DFT results

| compound | symmetry | method | remark | result |
|---|---|---|---|---|
| ScAuBaSe<sub>3</sub> | No. 11 | r²SCAN + SOC | The undoped crystal's own electrons and holes change the coefficient by 10 μV/K or more up to 10¹⁹ per cm³ at 600 K and up to 10²⁰ at 900 K, and the second set's often at heavier doping and lower temperature too. Those values, of which some even have their sign reversed, hang on the gap, and on giving electrons and holes the same relaxation time. r2SCAN usually makes a gap too narrow. HSE06 gives these bands a gap of 0.87 eV | intrinsic carrier conc. (T = 300 K) 1e+16 cm^-3; intrinsic carrier conc. (T = 600 K) 1.4e+18 cm^-3; intrinsic carrier conc. (T = 900 K) 9.2e+18 cm^-3 |
| Cd<sub>3</sub>Hg<sub>2</sub>SeS<sub>4</sub> | No. 119 | HSE06 + SOC | - | intrinsic carrier conc. (T = 600 K) 1.3e+15 cm^-3; intrinsic carrier conc. (T = 900 K) 6.4e+16 cm^-3 |
| Ca<sub>3</sub>Te<sub>2</sub>S | No. 164 | r²SCAN + SOC | - | intrinsic carrier conc. (T = 900 K) 5.5e+15 cm^-3 |
| SnZnAsP | No. 24 | r²SCAN + SOC | The undoped crystal's own electrons and holes change the coefficient by 10 μV/K or more up to 10¹⁸ per cm³ at 900 K, and the second set's often at heavier doping and lower temperature too. Those values hang on the gap, and on giving electrons and holes the same relaxation time. r2SCAN usually makes a gap too narrow. HSE06 gives these bands a gap of 1.13 eV | intrinsic carrier conc. (T = 600 K) 8e+15 cm^-3; intrinsic carrier conc. (T = 900 K) 2e+17 cm^-3 |
| YbCsBr<sub>3</sub> | No. 221 | r²SCAN + SOC | The undoped crystal's own electrons and holes change the coefficient by 10 μV/K or more up to 10¹⁸ per cm³ at 300 K, up to 10²⁰ at 600 K and up to 10²¹ at 900 K, and the second set's often at heavier doping and lower temperature too. Those values, of which some even have their sign reversed, hang on the gap, and on giving electrons and holes the same relaxation time. r2SCAN usually makes a gap too narrow. HSE06 gives these bands a gap of 2.36 eV; The holes are so heavy that they may hop rather than move in bands, which the calculation assumes | intrinsic carrier conc. (T = 300 K) 2.4e+16 cm^-3; intrinsic carrier conc. (T = 600 K) 5.1e+18 cm^-3; intrinsic carrier conc. (T = 900 K) 3.7e+19 cm^-3 |
| Ca<sub>3</sub>Sr<sub>5</sub>Si<sub>4</sub> | No. 6 | HSE06 + SOC | - | intrinsic carrier conc. (T = 600 K) 1.6e+16 cm^-3; intrinsic carrier conc. (T = 900 K) 5.5e+17 cm^-3 |
| Sc<sub>4</sub>C<sub>3</sub> | No. 220 | HSE06 + SOC | - | intrinsic carrier conc. (T = 600 K) 2.9e+15 cm^-3; intrinsic carrier conc. (T = 900 K) 2e+17 cm^-3 |
| Ag2GeO3 | Cmc21 | HSE06 + SOC | - | intrinsic carrier conc. (T = 600 K) 7.3e+14 cm^-3; intrinsic carrier conc. (T = 900 K) 7.1e+16 cm^-3 |